DFT results

Q: What does PBE give for Ti2NiB2H (Cmmm)?
A: The formation energy is -0.7 eV atom⁻¹.

Q: What does r²SCAN give for W2Os2Al11 (P-1)?
A: The formation energy is -0.3 eV atom⁻¹.

Q: What does r²SCAN give for Hf2TaAuB4 (P-6m2)?
A: The formation energy is -0.8 eV atom⁻¹.

Q: What does PBE0 give for Ca(OH)F (P213)?
A: The formation energy is -2.7 eV atom⁻¹.

Q: What does r²SCAN give for NaB2 (P6/mmm)?
A: The formation energy is 0.3 eV atom⁻¹.

Task: estimate the r²SCAN result for LiMgCd2 (Fm-3m).
Answer: formation energy -0.2 eV atom⁻¹

Task: estimate the vdW-DF-cx result for Hg2GeTe3 (Cmc21).
Answer: formation energy 0.0 eV atom⁻¹

Task: estimate the r²SCAN result for ThRhSb (P63mc).
Answer: formation energy -1.0 eV atom⁻¹